{"formula": "monoclinic ZrO2", "sg": "P21/c", "case": "Cl on O's site next to Mg on Zr's site, charge -2, spin 1/2, on the O site with 3 Zr at a mean 2.09 Å, about C1 symmetry, nucleus: Zr with 7 O at 2.05 to 2.29 Å, 3.29 Å from the atom with the most spin", "xc": "r²SCAN on HSE06 geometries", "remark": "not checked against measurements", "e²qQ/h (⁹¹Zr) [MHz]": -21.0}
{"formula": "Co(0001) (clean surface)", "case": "C atom (in C2H5N; bonded to 2 H and N, and to 2 Co of the surface) of the adsorbed product of the step NMe2* → MeN=CH2* + H* (earlier: NMe2 is adsorbed alone), coverage 1.19 per nm²", "xc": "r²SCAN ΔSCF on r²SCAN+rVV10 geometries", "remark": "not checked against measurements; the product may have lower forms", "core-level C 1s binding-energy shift (relative to C bonded to 3 H and N in gaseous HNMe2, after adding the adsorbate-free surface's work function) [eV]": -1.63, "initial-state part of the C 1s shift (relative to C bonded to 3 H and N in gaseous HNMe2, after adding the adsorbate-free surface's work function) [eV]": 2.48, "final-state (screening) part of the C 1s shift (relative to C bonded to 3 H and N in gaseous HNMe2, after adding the adsorbate-free surface's work function) [eV]": -4.11}
{"formula": "Cr on free-standing pristine 1L 1H-WSe2 under +2% biaxial strain (tensile)", "xc": "r²SCAN+rVV10", "remark": "this method missed its lab check", "−ΔE_ads at the most stable site, relative to the free atom [eV]": 0.93, "saddle-point energy for passing through, measured from the free-atom limit [eV]": 0.53, "energy relative to bulk Cr at its deepest site [eV]": 2.81, "energy relative to bulk Cr at the transition state for passing through [eV]": 4.28}
{"formula": "Si3Ge (P-4m2) with P on 0.521% of the Si sites (1.9×10²⁰ cm⁻³)", "case": "ordered alloy, periodic array of neutral dopants, site beside 4 Si, at the undoped r2SCAN lattice, site symmetry -42m, no spin-orbit coupling", "xc": "DFT-r2SCAN", "remark": "the same calculation in HSE06 missed its lab check; another form is close in energy, and other methods may prefer it; the sampled k-points may miss some valleys", "optical mass of the pristine host at the same free-electron density with compensating jellium [m₀]": 0.451, "intraband plasma frequency of the pure host at equal electron doping with a homogeneous neutralizing background [eV]": 0.759}
{"formula": "β-Ga2O3", "sg": "C2/m", "case": "vacancy of Ga next to interstitial H, on the Ga site with 4 O neighbours at a mean 1.84 Å, net spin 1 μB at charge +1 and 2 μB at charge 0, in a metastable form at charge +1", "xc": "DD-r²SCAN + one-dimensional multiphonon theory with HSE06 coupling", "remark": "may be a broken-symmetry spin state; one charge is never the lowest (negative U); the spin is unsure; the carrier's state changes on the way, so the curve is extrapolated; from an extrapolated curve; other routes probably dominate; such values missed their lab check badly, and real capture can be far faster", "direct MPE electron capture cross section at 300 K (initial charge +1) [cm²]": 2.2e-24}
{"formula": "nickel monosilicide (NiSi)", "sg": "Pnma", "case": "Sc diffusion by exchange with a vacancy, on Ni's site, paired with a vacancy of Ni, axes b < a < c, rich limits set by the pure elements or spontaneous vacancies, ignoring other compounds", "xc": "PBEsol on r²SCAN geometries", "remark": "the same calculation in r2SCAN missed its lab check; an upper bound; diffusion in real samples may be far faster", "activation energy of diffusion with equilibrium vacancies, Ni-rich [eV]": 3.53, "activation energy of diffusion with equilibrium vacancies, Si-rich [eV]": 2.35}
{"formula": "amorphous 1:3:6 indium-gallium-zinc oxide", "case": "Zn atom (bonded to 4 O; to 5 O without the defect; 2.22 Å from the defect) at interstitial H (charge +1; as a hydroxyl; nearest metals Zn at 2.2 Å, Zn at 2.4 Å, Ga at 2.4 Å, In at 2.7 Å and Zn at 2.8 Å)", "xc": "LAK on r²SCAN geometries", "remark": "such values missed their lab check; a learned potential made the glass", "⁶⁷Zn NQCC (C_Q) [MHz]": 17.8}
{"formula": "bare AlN(10-10)", "case": "ordered monolayer of the phosphonic acid C18H39O3P (R-PO(OH)2 → RPO3H* + H*, R = octadecyl, H* on a surface anion), 2.59 molecules per nm², 2 per cell", "xc": "r²SCAN+rVV10 on rev-vdW-DF2 geometries", "remark": "not checked against measurements; protons moved, so the layer isn't quite the equation's product", "monolayer formation energy per molecule from the uncoated substrate and the vapor (negative values favorable) [eV]": -8.18}